{"formula": "Sc4In4AlGaN10", "sg": "Pm", "xc": "PET-OMat-S (machine-learned potential)", "formation energy [eV/atom]": -0.74}
{"formula": "GaInPSb", "sg": "P3m1", "case": "Si_P (next to 1 Ga and 3 In), sublattice concentration 1/8", "xc": "PBE+D3", "remark": "doubtful: it includes the strain energy of another functional's geometry", "ΔE_sub [eV]": 1.11}
{"formula": "C₄NbTi₃", "sg": "R-3m", "case": "Cl_C (next to 6 Ti), sublattice concentration 1/16", "xc": "PBE", "ΔE_sub [eV]": 0.87}
{"formula": "wurtzite AlP", "sg": "P63mc", "case": "(10-10) surface, 13.4 Å film", "xc": "PBEsol", "conduction band minimum below the vacuum level [eV]": 4.05}
{"formula": "HfSi₂Ta", "sg": "R-3m", "case": "neutral V_Ta, relative to the pure elements, supercell of 28 atoms", "xc": "PET-OMat-S (machine-learned potential)", "formation energy [eV]": 1.55}
{"formula": "BrIMg", "sg": "P3m1", "case": "two-dimensional crystal, 2-layer", "xc": "PBE+D3(BJ)", "remark": "doubtful", "valence band maximum below the vacuum level [eV]": 6.20}
{"formula": "NaSn₅", "sg": "P-42₁m", "case": "In_Na, sublattice concentration 1/4", "xc": "PBEsol", "ΔE_sub [eV]": 0.80}
{"formula": "NiPdSi₂ (010) surface", "sg": "Pmmn", "case": "4.9 Å thick layer", "xc": "r2SCAN", "work function [eV]": 4.50}
{"formula": "HfZrTi2N2", "sg": "Cmmm", "xc": "PBEsol", "theoretical band gap [eV]": 0.00}
{"formula": "O₄PSb", "sg": "P2₁/m", "xc": "PBE+D4", "m_e* [m₀]": 1.15}
{"formula": "Bi₂LiNaO₆", "sg": "R32", "xc": "r2SCAN", "highest zone-center phonon frequency of the computed cell [cm^-1]": 667.0}
{"formula": "S₃W", "sg": "Imma", "case": "neutral V_W, 32-atom supercell, S-rich conditions", "xc": "PBE", "remark": "doubtful: it includes the strain energy of another functional's geometry", "formation energy [eV]": 1.22}